Simulation summary

Formula; System; Method; Remark; Result
clean Al(100) surface after addition of 3.1 O/nm²; recoil ejection of O from the surface, primary knock-on atom O in the topmost position, 3 O–Al bonds to the slab, directed along the normal toward vacuum, 1.27 nm² cell, 0 K; r2SCAN molecular dynamics; not checked against measurements; "outward kinetic energy left to the O once it has escaped (estimated after a recoil of 10.07 eV) 0.34 eV; outward kinetic energy left to the O once it has escaped (estimated after a recoil of 10.51 eV) 1.18 eV; outward kinetic energy left to the O once it has escaped (estimated after a recoil of 11.45 eV) 2.46 eV"
bare bixbyite Y2O3(111); recoil ejection of O from the surface, kick 25° from the outward normal at a random open azimuth to the O atom, which has 3 O-Y bonds to the surface and is outermost, 1.94 nm² cell at 0 K; r2SCAN molecular dynamics; not checked against measurements; "outward kinetic energy left to the O once it has escaped (estimated after a recoil of 12.43 eV) 0.21 eV; outward kinetic energy left to the O once it has escaped (estimated after a recoil of 13.11 eV) 0.80 eV; outward kinetic energy left to the O once it has escaped (estimated after a recoil of 15.1 eV) 2.54 eV"
initially bare cubic TaN(100), then modified (N replaced by O: 2.6 per nm²); recoil ejection of O from the surface, outward normal impulse on an outermost oxygen atom bound to 1 surface tantalum atom, 0.77 nm² simulation cell at 0 K; r2SCAN molecular dynamics; not checked against measurements; outward kinetic energy left to the O once it has escaped (estimated after a recoil of 12.59 eV) 3.89 eV
bare monoclinic WO3(001); recoil ejection of O from the surface, kick along the outward normal to the O atom, which has 1 O-W bond to the surface and is outermost, 1.08 nm² cell at 0 K; r2SCAN molecular dynamics; not checked against measurements; "outward kinetic energy left to the O once it has escaped (estimated after a recoil of 8.301 eV) 0.26 eV; outward kinetic energy left to the O once it has escaped (estimated after a recoil of 11.26 eV) 3.28 eV"